Computed values

According to SOGGA, the (10-10) face of Y3AsS2 [P-3m1] (t_film = 3.4 Å) (remark: doubtful: it includes the strain energy of another functional's geometry) has a surface energy γ of 1.3 J/m2.

According to GGA-PBEsol, the (001) surface of Y2Nb2C3 [C2/m] (10.9 Å film) has a calculated E_g of 0.0 eV.